At the transition-state theory on r2SCAN+rVV10 level, the reaction Si(nBu)(OH)3 → C4H11O3Si* + H* (by O-H scission, opening one of the surface's Si-O bonds; Si(nBu)(OH)3 = butyltrihydroxysilane) on methylated amorphous SiO2 (a model of SiOCH), with 2.8 Si-CH3 and 1.4 OH per nm² (1.45 nm² cell, gas at 10 Pa) (remark: this method missed its lab check on sticking probabilities; one patch of a glass that a learned potential made; the slab may have a lower form) shows a Arrhenius activation energy of the reaction from the adsorbed state (250 °C) of 0.76 eV, a log10 of the prefactor of the reaction from the adsorbed state in s⁻¹ (250 °C) of 12.5, a log10 of the rate constant of the reaction from the adsorbed state in s⁻¹ (250 °C) of 5.1, a log10 of the reverse rate constant in s⁻¹ (250 °C) of 1.1 and a log10 of the forward rate per site in s⁻¹, ignoring the reverse reaction (250 °C) of -0.7.

At the transition-state theory on r2SCAN+rVV10 level, the reaction [C5H7O2]* + HfI4 → I* + [C5H7O2]HfI3 at a full inhibitor layer of acetylacetone (enol) (bound by Hacac + NH2* → C5H7O2* + NH3; 3.4 per nm²) on a-Si3N4 with 4.3 NH2/nm² and 4.3 NH/nm² (1.16 nm² periodic slab, gas held at 10 Pa) (remark: not checked against measurements; a higher saddle may lie on the way; its edge-sharing tetrahedra may be unusually reactive; one patch of a glass that a learned potential made; the slab has a lower form; with estimated vibrations) shows a Arrhenius activation energy of the reaction from the adsorbed state (250 °C) of 3.93 eV, a log10 of the prefactor of the reaction from the adsorbed state in s⁻¹ (250 °C) of 13.1, a log10 of the rate constant of the reaction from the adsorbed state in s⁻¹ (250 °C) of -24.7, a log10 of the reverse rate constant in s⁻¹ (250 °C) of -16.5 and a log10 of the reaction probability per collision (250 °C) of -30.3.

At the transition-state theory on rev-vdW-DF2//r2SCAN+rVV10 level, the reaction Hf(NMe2)4 → C8H23HfN4* + H* (by C-H scission; Hf(NMe2)4 = tetrakis(dimethylamido)hafnium) at a full inhibitor layer of methanethiol (bound by MeSH → CH3S* + ½ H2; 6.3 per nm²), less one molecule per cell, on bare ruthenium(0001) (1.57 nm² periodic slab, gas held at 10 Pa) (remark: not checked against measurements; the inhibitors move aside, over an unknown barrier; with estimated vibrations) shows a Arrhenius activation energy of the reaction from the adsorbed state (250 °C) of 0.56 eV, a log10 of the rate constant of the reaction from the adsorbed state in s⁻¹ (250 °C) of 7.7, a log10 of the reverse rate constant in s⁻¹ (250 °C) of 9.4 and a log10 of the reaction probability per collision (250 °C) of -12.5.